Within PBE, WMoN2 [P63/mmc] (-1.5% biaxial strain in the (0001) plane) is found to have a lattice constant a of 2.812 Å, a lattice constant c of 11.62 Å, a density of 12.85 g/cm³, a mean distance to the nearest neighbour of 2.166 Å, a shortest distance from N to its first shell of neighbours of 2.153 Å and a longest distance from N to its first shell of neighbours of 2.204 Å. Within PBEsol, Pb2HfTiO6 [P4mm] (-1% uniaxial strain along [001]) is found to have a lattice constant a of 5.644 Å, a lattice constant c of 4.146 Å, a density of 9.261 g/cm³, a mean distance to the nearest neighbour of 2.046 Å, a shortest distance from Hf to its first shell of neighbours of 1.986 Å and a longest distance from Hf to its first shell of neighbours of 2.161 Å. Within PBE, La4N3F3 [P2/m] (-4.5% biaxial strain in the (001) plane) is found to have a lattice constant a of 6.201 Å, a lattice constant b of 3.749 Å, a lattice constant c of 7.557 Å, a density of 6.199 g/cm³, a mean distance to the nearest neighbour of 2.425 Å and a shortest distance from La to its first shell of neighbours of 2.277 Å. Within r2SCAN+rVV10, Si$_7$C$_6$Ge [R3m] (at 2 GPa) is found to have a lattice constant a of 3.042 Å, a lattice constant c of 61.15 Å, a density of 3.469 g/cm³, a mean distance to the nearest neighbour of 1.912 Å, a shortest distance from Ge to its first shell of neighbours of 2.477 Å and a longest distance from Ge to its first shell of neighbours of 2.477 Å. GaSbP$_6$ [R3m] (+1% biaxial strain in the (0001) plane) was studied in PBEsol, where its lattice constant a equals 7.340 Å, its lattice constant c equals 9.705 Å, its density equals 4.151 g/cm³, its mean distance to the nearest neighbour equals 2.327 Å, its shortest distance from Sb to its first shell of neighbours equals 2.612 Å and its longest distance from Sb to its first shell of neighbours equals 2.794 Å. Eu2Zn11Ga6 [R-3m] was studied in PBE+U, where its lattice constant a equals 9.447 Å and its lattice constant c equals 13.26 Å. When YNbO4 (β-fergusonite, C2/c) is measured, the density is 5.57 g/cm³ (calculated from cell). Within PBEsol, YNbO4 [P21] is found to have a lattice constant a of 5.163 Å, a lattice constant b of 5.178 Å, a lattice constant c of 5.336 Å, a density of 5.780 g/cm³, a mean distance to the nearest neighbour of 2.015 Å and a β of the conventional cell of 98.06 °. ZrHf$_3$Ba$_4$S$_{12}$ [P$\bar{1}$] (-1% uniaxial strain along [001]) was studied in r2SCAN, where its lattice constant a equals 7.042 Å, its lattice constant b equals 7.073 Å, its lattice constant c equals 9.866 Å, its density equals 5.274 g/cm³, its mean distance to the nearest neighbour equals 2.642 Å and its shortest distance from Ba to its first shell of neighbours equals 3.149 Å. Hf$_2$GeSiTe$_2$ [P$\bar{4}$m2] was studied in PBEsol, where its lattice constant a equals 3.692 Å, its density equals 9.355 g/cm³ and its mean distance to the nearest neighbour equals 2.768 Å. Experimentally, ZrOS (phase not stated) has a density of 4.87 g/cm³. Within PBEsol, PbFCl-type zirconium oxysulfide is found to have a lattice constant a of 3.569 Å, a lattice constant c of 6.329 Å, a density of 5.737 g/cm³, a mean distance to the nearest neighbour of 2.357 Å, a shortest distance from S to its first shell of neighbours of 2.719 Å and a longest distance from S to its first shell of neighbours of 2.988 Å. Within PBE, NbTiSr$_2$O$_6$ [P4/mmm] (at 2 GPa) is found to have a lattice constant a of 3.988 Å, a lattice constant c of 7.965 Å, a density of 5.402 g/cm³, a mean distance to the nearest neighbour of 2.136 Å, a shortest distance from Nb to its first shell of neighbours of 1.994 Å and a longest distance from Nb to its first shell of neighbours of 2.006 Å. Within r2SCAN, Au2Cu2In3Sn [Pmm2] is found to have a lattice constant a of 3.710 Å, a lattice constant b of 4.175 Å, a lattice constant c of 10.14 Å, a density of 10.40 g/cm³, a mean distance to the nearest neighbour of 2.698 Å and a shortest distance from Cu to its first shell of neighbours of 2.649 Å. Within PBEsol, ScCu2InO4 [C2/m] (+2.4% biaxial strain in the (100) plane) is found to have a lattice constant a of 11.43 Å, a lattice constant b of 3.335 Å, a lattice constant c of 5.806 Å, a density of 5.347 g/cm³, a mean distance to the nearest neighbour of 1.904 Å and a shortest distance from O to its first shell of neighbours of 1.813 Å. Within PBEsol, NbCoO$_2$S$_2$ [Pm] (at 8 GPa) is found to have a lattice constant a of 4.771 Å, a lattice constant b of 3.292 Å, a lattice constant c of 4.772 Å, a density of 5.497 g/cm³ and a mean distance to the nearest neighbour of 1.963 Å. When unstrained SiC (21R (ccchcch stacking), R3m) is measured, a = 3.073, c = 52.78 Å (hexagonal axes). When unstrained SiC (phase not stated) is measured, the density is 3.21 g/cm³ (platelets). Within PBEsol, 21R-SiC [R3m] (+0.75% uniaxial strain along [1-100]) is found to have a lattice constant a of 3.097 Å, a lattice constant c of 52.86 Å, a density of 3.199 g/cm³, a mean distance to the nearest neighbour of 1.889 Å, a shortest distance from C to its first shell of neighbours of 1.888 Å and a longest distance from C to its first shell of neighbours of 1.895 Å. Within PBEsol, LaTi2SbO6 [Cm] is found to have a lattice constant a of 5.703 Å, a lattice constant b of 5.468 Å, a lattice constant c of 7.903 Å, a density of 6.124 g/cm³, a mean distance to the nearest neighbour of 1.997 Å and a β of the conventional cell of 95.49 °. Mn$_2$Sr$_3$P$_4$ [C2/c] was studied in PBE, where its lattice constant a equals 12.58 Å, its lattice constant b equals 10.03 Å, its lattice constant c equals 6.847 Å and its β of the conventional cell equals 99.90 °. As measured, CuCl (P63mc) has a = 3.91, c = 6.42 Å (high-temperature form, above 412 C). As measured, CuCl (nantokite, F-43m) has a density of 4.136 g/cm³ (298 K). Within PBE, wurtzite CuCl [P63mc] is found to have a lattice constant a of 3.830 Å, a lattice constant c of 6.340 Å, a density of 4.081 g/cm³, a mean distance to the nearest neighbour of 2.341 Å and a shortest distance from Cu to another atom of 2.341 Å. Pd$_8$Ge$_3$Si [P$\bar{6}$m2] was studied in r2SCAN, where its lattice constant a equals 4.238 Å, its lattice constant c equals 11.44 Å, its density equals 10.24 g/cm³ and its mean distance to the nearest neighbour equals 2.554 Å. Ni$_2$HfSi$_2$ [I4/mmm] (+1% biaxial strain in the (001) plane) was studied in PBEsol, where its lattice constant a equals 3.748 Å, its lattice constant c equals 9.501 Å, its density equals 8.761 g/cm³, its mean distance to the nearest neighbour equals 2.371 Å, its shortest distance from Ni to its first shell of neighbours equals 2.241 Å and its longest distance from Ni to its first shell of neighbours equals 2.241 Å. Ge$_3$Si$_3$N$_8$ [Pm] (-1.5% uniaxial strain along [010]) was studied in PBEsol, where its lattice constant a equals 7.840 Å, its lattice constant b equals 2.948 Å, its lattice constant c equals 7.865 Å, its density equals 4.357 g/cm³, its mean distance to the nearest neighbour equals 1.758 Å and its shortest distance from Si to its first shell of neighbours equals 1.723 Å. ZrRu2Nb2N5 [Imm2] was studied in PBE, where its lattice constant a equals 3.259 Å, its lattice constant b equals 4.382 Å, its lattice constant c equals 14.88 Å, its density equals 8.583 g/cm³, its mean distance to the nearest neighbour equals 2.162 Å and its shortest distance from N to its first shell of neighbours equals 2.125 Å. In experiments on unstrained Zn0.5Mn0.5Se (alloy, wurtzite, P63mc), the density is 4.7869 g/cm³ (X-ray density, X-ray diffraction). Within PBEsol, MnZnSe2 [P3m1] (-0.8% biaxial strain in the (11-20) plane) is found to have a lattice constant a of 4.027 Å, a lattice constant c of 6.588 Å, a density of 4.953 g/cm³, a mean distance to the nearest neighbour of 2.454 Å, a shortest distance from Se to its first shell of neighbours of 2.435 Å and a longest distance from Se to its first shell of neighbours of 2.496 Å. Within r2SCAN, Hf2VN3 [P-3m1] (-1.2% biaxial strain in the (11-20) plane) is found to have a lattice constant a of 3.130 Å, a lattice constant c of 14.73 Å, a density of 11.80 g/cm³, a mean distance to the nearest neighbour of 2.151 Å, a shortest distance from V to its first shell of neighbours of 2.025 Å and a longest distance from V to its first shell of neighbours of 2.287 Å.